Co7 Pd2 Sn3 (space group P3m1, No. 156); PET-OMat-S (machine-learned potential); lowest q = 0 optical phonon frequency ν_opt (minus sign if imaginary) 34.97 1/cm
ordered Ga0.8Al0.2P0.4Sb0.6 (space group R3m, No. 160); PET-OMat-S (machine-learned potential); lowest q = 0 optical phonon frequency ν_opt (minus sign if imaginary) 34.75 1/cm
As6 In7 P1 (space group R3, No. 146); DFT-PBEsol; lowest q = 0 optical phonon frequency ν_opt (minus sign if imaginary) 54.78 1/cm
Ag1 Co1 Sn2 (space group P-3m1, No. 164); DFT-PBE; lowest q = 0 optical phonon frequency ν_opt (minus sign if imaginary) 100.7 1/cm